The (001) face of tetragonal SrLa$_2$Ta$_2$N$_6$ (I4/mmm, #139) (terminated by half a layer of Sr over 2 N, from the bulk band edges) was studied in HSE06 (remark: The ionisation energy lies outside the usual range, so it may be wrong), where its electron affinity χ equals 0.44 eV.